Simulation summary

GaBAsSb (Pmm2, no. 25), uniaxial [100] strain of +3% / GGA-PBE / distance from arsenic to the furthest atom in its first coordination sphere 2.450 angstrom / average lateral strain -0.538 %